Simulation summary

According to r2SCAN+U+rVV10, CrF3·9H2O [R3] has an electrons per atom (filled shells, Cr 3d) of 4.0, a band centre from the valence band top (filled shells, Cr 3d) of -1.88 eV, an electrons per atom (filled shells, O 2p) of 5.0, a band centre from the valence band top (filled shells, O 2p) of -4.05 eV, an electrons per atom (filled shells, H 1s) of 0.4 and a band centre from the valence band top (filled shells, H 1s) of -7.04 eV.
At the r2SCAN+U level, CuSn(PO4)2 [P21/m] shows an electrons per atom (filled shells, P 3p) of 1.1, a band centre from the valence band top (filled shells, P 3p) of -5.20 eV, an electrons per atom (filled shells, O 2p) of 5.0 and a band centre from the valence band top (filled shells, O 2p) of -3.00 eV.